At the r2SCAN meta-GGA level, Y4Co7Si6 [Im-3m] shows a C11 of 212 GPa, a C12 of 77.0 GPa and a C44 of 104 GPa. At the r2SCAN meta-GGA level, O1 Pt1 Zr6 [P-1, #2] shows a C11 of 206 GPa, a C12 of 64.3 GPa, a C13 of 72.6 GPa, a C22 of 197 GPa, a C23 of 76.4 GPa and a C33 of 209 GPa. According to r2SCAN meta-GGA, YTaCo2Sb2 [Pmn21] has a C44 of 57.0 GPa, a C55 of 68.1 GPa and a C66 of 98.4 GPa. At the r2SCAN meta-GGA level, Pd6AlSn [P4/mmm] shows a C11 of 207 GPa, a C12 of 156 GPa, a C13 of 157 GPa, a C33 of 206 GPa, a C44 of 79.4 GPa and a C66 of 76.8 GPa.